First-principles data

Task: estimate the r²SCAN result for a Zn atom (bonded to 4 O; 3.80 Å from the defect) at an O vacancy holding one H (charge -1; as H on metal; the missing O was bonded to 1 In, 1 Ga and 1 Zn; nearest metals In at 1.6 Å, Ga at 1.7 Å, Zn at 2.5 Å, Zn at 2.7 Å and Ga at 3.7 Å) in amorphous InGaZnO4 (remark: such values missed their lab check; a learned potential made the glass; metals trap two of the electrons, and in HSE06 such forms are almost never as stable as charge +1).
Answer: ⁶⁷Zn C_Q 20.9 MHz and quadrupolar asymmetry parameter η_Q 0.59